DFT results

PBEsol on HSE06 geometries gives an N vacancy (charge -1; 4.2 Å into the GaN from the interface at the Ga face (0001) of GaN; nearest its centre are Ga at 1.8 Å, Ga at 1.8 Å and Ga at 1.8 Å) in a stack of pseudomorphic Al0.25Ga0.75N on GaN(0001) (remark: atoms' shifts narrowly missed their lab check; one small model of the interface; the alloy is an ordered stand-in) a defect-induced N 1s core-level binding energy shift (initial-state approximation, mean of 2 atoms at 3.2 Å from the defect centre) of -0.43 eV, a defect-induced N 1s core-level binding energy shift (initial-state approximation, mean of 4 atoms at 3.3 Å from the defect centre) of -0.49 eV and a defect-induced initial-state N 1s CLS of a single atom at 3.4 Å from the centre of the defect of -0.62 eV.

PBEsol on HSE06 geometries predicts that a Ga dangling bond (backed by three N) with Si in place of the Ga (charge +2; 1.3 Å into the GaN from the interface at the Ga face (0001) of GaN; nearest its centre are Si at 0.0 Å, N at 1.7 Å and N at 1.7 Å) in a stack of SiO2 on the polar faces of GaN (remark: atoms' shifts narrowly missed their lab check; one small model of the interface) has a defect-induced N 1s core-level binding energy shift (initial-state approximation, mean of 3 atoms at 1.7 Å from the defect centre) of 1.61 eV, a defect-induced initial-state N 1s CLS of a single atom at 2.7 Å from the centre of the defect of 1.20 eV, a defect-induced initial-state Ga 2p CLS of a single atom at 2.8 Å from the centre of the defect of 1.22 eV, a defect-induced Ga 2p core-level binding energy shift (initial-state approximation, mean of 2 atoms at 2.9 Å from the defect centre) of 1.24 eV, a defect-induced initial-state Ga 2p binding-energy shift for one atom 3.2 Å from the defect center (3rd highest value among 3 site types at that distance) of 1.01 eV and a Ga 2p initial-state CLS induced by the defect, mean over 2 atoms at a distance of 3.2 Å from the defect centre, 2nd highest in value among 3 atom classes at that distance of 1.08 eV.